Calculated properties

| formula | system | functional | remark | result |
|---|---|---|---|---|
| α-cristobalite SiO2(101) with 4.9 single silanols per nm² | reaction Hf-O-H* + HfCl4 → Hf-O-HfCl3* + HCl (next cycle's ligand exchange; following O-H* + HfCl4 → O-HfCl3* + HCl and then O-HfCl3* + H2O → O-HfCl2(OH)* + HCl and then O-HfCl2(OH)* + H2O → O-HfCl(OH)2* + HCl and then O-HfCl(OH)2* + H2O → O-Hf(OH)3* + HCl; the grafted Hf is bonded to one O and one OH of the surface), 1.63 nm² cell | r²SCAN+rVV10 | - | length of the new Hf-O bond in the product 1.94 Å |
| gaseous W(O)Et2 | name: diethyloxotungsten | ωB97M-V//ωB97X-D3(BJ) | not checked against measurements; a ground state's spin is unsure | adiabatic ionization energy (the cation is rearranged) 6.46 eV |
| tetragonal (P42/nmc) Hf0.5Zr0.5O2 | clamped to the polar phase's (101) plane at +3% biaxial strain, in its own lowest orientation, one quasi-random Hf16Zr16O64 cell | r²SCAN+rVV10 | the tetragonal cell is distorted, and is tetragonal only on average | effective coordination number of Hf 6.3; mean bond length of Hf 2.122 Å; effective coordination number of Zr 6.5; mean bond length of Zr 2.145 Å; effective coordination number of O 3.3; mean bond length of O 2.138 Å |
| gas-phase dissociation TiCpMe2 → TiCpMe + CH3 | - | PBE0-D3(BJ)//ωB97X-D3(BJ) | not checked against measurements | bond dissociation energy at 0 K 2.43 eV |
| the reaction Ir(cyclo[CCHCHCHCH])(CH2CHCHCH2)* → Ir(CH2CHCHCH2)* + cyclo[CCHCHCHCH]* on Ir(111) | - | rev-vdW-DF2 | the saddle has no imaginary mode on a rigid slab | Ir-C distance in the transition state (breaking bond) 3.37 Å; net Bader charge on the adsorbate in the transition state -0.31 e; zero-point correction to the forward barrier -0.02 eV |
| (La, Cl) co-doped anatase TiO2 (2 La_Ti + 2 Cl_O in 8 f.u.) | lowest-energy configuration in the search, zero-stress geometry, symmetry P-1, a ≤ b along the parent anatase axes | PBEsol on r²SCAN+rVV10 geometries | not checked against measurements; the anatase cell is probably only metastable; the anatase cell is partly reconstructed | mean Born effective charge of O along a -2.69 e; mean Born effective charge of O along b -2.32 e; mean Born effective charge of O along c -2.48 e; mean Born effective charge of Cl along a -1.06 e; mean Born effective charge of Cl along b -1.73 e; mean Born effective charge of Cl along c -1.21 e |
| amorphous SiBCN with 8 at.% H (Si28B24N54C8H10 model) | reaction Si-C + H2O → Si-OH + H-C of one molecule with one Si-C bond, scission of a representative 1.9 Å bond, with 2 N and 2 C around the attacked silicon and 2 B and 2 Si around the leaving carbon, whose other bonds lie 95°, 115° and 130° from it | r²SCAN on r²SCAN+rVV10 geometries | not checked against measurements; the glass is a bond-switching model; this glass's gap and easiest reactions may be those of defects | energy of the molecule beside the bond before it reacts (relative to the free gas and the empty glass) -0.06 eV |
| Si–O bond cleavage in SiF3-OGe(OH)3 (a cluster model of SiGe oxide) by H3PO4 in aqueous solution | extra explicit waters: 3, etchant: 1 M, mechanism: associative | LC-ωPBE-D3(BJ)/SMD//B3LYP-D4 | this method missed its lab check | Gibbs energy barrier at 25 °C (largest rise from the reactants or any minimum reached first) 34.0 kJ/mol; log10 of the Eyring rate per bond in s⁻¹ (25 °C, 1 mol/L of etchant) 6.8 |